Q: What does r2SCAN+rVV10 give for S adsorbed on clean Au(100), coverage 11.9 nm⁻² (surface unit cell of 1.34 nm²) (remark: a rebuilt layer, which a real surface needn't reach; from a provisional projection)?
A: The ⟨ICOHP⟩ of intact Au–Au back bonds prior to surface modification (lifted surface Au bearing 2 added S) is -0.74 eV and the ⟨ICOHP⟩ of intact backbonds to Au after modification (lifted surface Au bound to 2 added S) is -0.46 eV.